PBE+D3(BJ) run on Bi2SSeTe in R3m (remark: doubtful: the result may have an error that comes from the set-up or the analysis) finished: mean radius of the first coordination shell around the bismuth site = 2.954 Å
PBE+D3(BJ) run on Bi2SeTe2 in C2/m finished: mean radius of the first coordination shell around the bismuth site = 3.028 Å
PBE+D3(BJ) run on ordered Bi2Se0.5Te2.5 in Cm finished: mean radius of the first coordination shell around the bismuth site = 3.072 Å